First-principles data

- InGaAlN3 [P3m1], neutral In vacancy (site 2 of 2), 36-atom cell: PW91 (remark: doubtful: the moment doesn't fit the electron count, so bands are partly filled on this k-mesh) net spin moment of the cell 2.759 μB, largest spin moment on one atom 0.264 μB
- inverse spinel Cd₂SnO₄ [Imma], P dopant on an O site (next to 3 Cd and 1 Sn), 1 out of 16: GGA-PBE (remark: doubtful) net spin moment of the cell 0.222 μB, largest spin moment on one atom 0.068 μB
- Ge3N4 [P31c], neutral Ge vacancy (site 2 of 2), 28-atom cell: GGA-PBE (remark: doubtful: the moment doesn't fit the electron count, so bands are partly filled on this k-mesh) net spin moment of the cell 3.502 μB, largest spin moment on one atom 0.605 μB
- yttrium gallium aluminum oxide Y₂GaAlO₆ [R3], Hf dopant on an Y site (site 1 of 2), 1 out of 8: GGA-PBE net spin moment of the cell 1 μB, largest spin moment on one atom 0.397 μB
- ZrTiP₂Cl₂, Ga dopant on a Ti site in a sheet, 1 out of 6: DFT-LDA net spin moment of the cell 1 μB, largest spin moment on one atom 0.260 μB
- indium aluminum nitride InAlN₂ [Cm], neutral In self-interstitial, simulation box of 36 atoms: GGA-PBE (remark: doubtful) net spin moment of the cell 0.411 μB, largest spin moment on one atom 0.035 μB
- CdIn2Se4 [P-42m], P substituting for Se, 1 in 16: r²SCAN net spin moment of the cell 0.998 μB, largest spin moment on one atom 0.365 μB
- Zn₂SSe [P3m1], Ga dopant on a Zn site (next to 3 S and 1 Se), 1 out of 18: PBE+D3(BJ) (remark: doubtful) net spin moment of the cell 0.316 μB, largest spin moment on one atom 0.140 μB
- HfZrGe₂O₈ [I4̄], neutral Ge vacancy (site 1 of 2), simulation box of 24 atoms: GGA-PBE net spin moment of the cell 4 μB, largest spin moment on one atom 0.596 μB
- marcasite-type RuSb₂ [Pnnm], neutral Ru antisite on the Sb site, simulation box of 24 atoms: GGA-PBE (remark: doubtful: the moment doesn't fit the electron count, so bands are partly filled on this k-mesh) net spin moment of the cell 1.109 μB, largest spin moment on one atom 0.730 μB
- WMoSe4 [C2/m], Bi substituting for Mo, 1 in 4: HSE (remark: doubtful) net spin moment of the cell 1 μB
- scandium thallium sulfide ScTlS₂ [P6₃/mmc], Sn dopant on a Sc site, doped with 12.5% tin: GGA-PBE (remark: doubtful: the moment doesn't fit the electron count, so bands are partly filled on this k-mesh) net spin moment of the cell 0.556 μB, largest spin moment on one atom 0.092 μB
- beta-GaS, Ge dopant on a Ga site, biaxial ε_∥ = +0.8% on (0001), doping level 1/16: DFT-LDA (remark: doubtful: the moment doesn't fit the electron count, so bands are partly filled on this k-mesh) net spin moment of the cell 0.554 μB, largest spin moment on one atom 0.112 μB
- S [P3₁21], Sb on a lattice site, 1 out of 27: AM05 net spin moment of the cell 1 μB, largest spin moment on one atom 0.723 μB
- PbCl2, Te substituting for Cl in a sheet, 12.5% Te: LAK net spin moment of the cell 1 μB, largest spin moment on one atom 0.381 μB
- MoSSe [Cm], Br substituting for S (site 1 of 4), 25% Br: DFT-LDA (remark: doubtful) net spin moment of the cell 0.429 μB, largest spin moment on one atom 0.239 μB
- In₂AlP₂As [Imm2], neutral As vacancy, simulation box of 30 atoms: GGA-PBE (remark: doubtful) net spin moment of the cell 0.333 μB, largest spin moment on one atom 0.033 μB
- CsHClF [Ima2], Se dopant on a Cl site, 1 out of 8: r²SCAN+D4 net spin moment of the cell 1 μB, largest spin moment on one atom 0.223 μB
- MgCdZnO3 [P3m1], Cu substituting for Mg, under -1% of biaxial strain in the (0001) plane, 1 in 4: HSE net spin moment of the cell 1.007 μB, largest spin moment on one atom 0.593 μB
- InAl₂P₂As [P3m1], neutral As vacancy, simulation box of 24 atoms: GGA-PBEsol (remark: doubtful: the moment doesn't fit the electron count, so bands are partly filled on this k-mesh) net spin moment of the cell 0.776 μB, largest spin moment on one atom 0.084 μB
- Mg3Zn5O8 [Cm], Ag substituting for Zn (site 4 of 4), 1 in 10: GGA-PBE net spin moment of the cell 1 μB, largest spin moment on one atom 0.268 μB
- calcium zinc oxide CaZn₅O₆ [P3m1], neutral Zn vacancy (site 3 of 5), simulation box of 36 atoms: HSEsol (remark: doubtful) net spin moment of the cell 2 μB
- ScSi2TaO8 [I-4m2], Al substituting for Si (site 1 of 2), 16.7% Al: GGA-PBE (remark: doubtful: the moment doesn't fit the electron count, so bands are partly filled on this k-mesh) net spin moment of the cell 0.777 μB, largest spin moment on one atom 0.105 μB
- matlockite-type BaFCl, neutral F vacancy, simulation box of 24 atoms: GGA-PBE (remark: doubtful: a missing or small moment may come from starting with too little spin, or none) net spin moment of the cell 0.000 μB, largest spin moment on one atom 0.000 μB
- GaBP₂ [R3m], neutral P vacancy (next to 3 B and 1 Ga), +1% equibiaxial strain in (0001) ∥ cubic {111}, supercell size: 28 atoms: GGA-PBEsol (remark: doubtful) net spin moment of the cell 0.000 μB, largest spin moment on one atom 0.000 μB
- PbSiCTe, neutral Pb vacancy in a sheet, 36-atom cell: GGA-PBEsol (remark: doubtful) net spin moment of the cell 0.500 μB, largest spin moment on one atom 0.065 μB
- Na₂Pt intermetallic [Cmcm], Co dopant on a Pt site, biaxial ε_∥ = +1.5% on (101̄0), doping level 1/8: GGA-PBE (remark: doubtful: the moment doesn't fit the electron count, so bands are partly filled on this k-mesh) net spin moment of the cell 1.598 μB, largest spin moment on one atom 1.923 μB
- GeSi₃O₈ [Immm], Sb dopant on a Ge site, 1 out of 4: GGA-PBEsol net spin moment of the cell 0.924 μB, largest spin moment on one atom 0.287 μB
- indium gallium nitride InGa₅N₆ [P3m1], neutral Ga vacancy (site 2 of 5), simulation box of 36 atoms: GGA-PBEsol (remark: doubtful: the moment doesn't fit the electron count, so bands are partly filled on this k-mesh) net spin moment of the cell 2.152 μB, largest spin moment on one atom 0.275 μB
- Mg3CuO4 [Pm-3m], Fe substituting for Mg, 1 in 12: r²SCAN (remark: doubtful: a missing or small moment may come from starting with too little spin, or none) net spin moment of the cell 7.019 μB
- WMoS₂Se₂ [P3m1], neutral Mo vacancy (next to 6 Se), simulation box of 36 atoms: GGA-PBE net spin moment of the cell 0.045 μB, largest spin moment on one atom 0.004 μB
- SiO₂ [Fddd], neutral Si vacancy, simulation box of 36 atoms: GGA-PBEsol net spin moment of the cell 4 μB